With DFT-LDA, we obtain for a 6L MoS2 stack with AbA BcB CaC BcB CaC BcB stacking (sites lettered from the bottom, anions in capitals) (remark: not checked against measurements) a difference in mean electrostatic potential at the atomic sites (layer 2 minus layer 1, counted from the bottom) of -68.9 mV, a difference in mean electrostatic potential at the atomic sites (layer 3 minus layer 2, counted from the bottom) of -80.9 mV, a difference in mean electrostatic potential at the atomic sites (layer 4 minus layer 3, counted from the bottom) of 78.8 mV, a difference in mean electrostatic potential at the atomic sites (layer 5 minus layer 4, counted from the bottom) of -78.8 mV and a difference in mean electrostatic potential at the atomic sites (layer 6 minus layer 5, counted from the bottom) of 66.5 mV.